Mn$_{2}$CaF$_{6}$ in Pmn2$_{1}$
functional: r2SCAN+U
maximum on-site magnetic moment: 4.22 μB
magnetization: 0.00 T
ferromagnetic stabilization energy relative to the lowest competing magnetic order: -22 meV per magnetic atom

BeIr$_{4}$Fe$_{3}$ in P$\bar{3}$m1
functional: r2SCAN meta-GGA
remark: the magnetic order is undecided
maximum on-site magnetic moment: 3.34 μB
magnetization: 0.00 T
magnitude of the spin polarisation of the Fermi-level density of states: 0.0 %
ferromagnetic stabilization energy relative to the lowest competing magnetic order: -125 meV per magnetic atom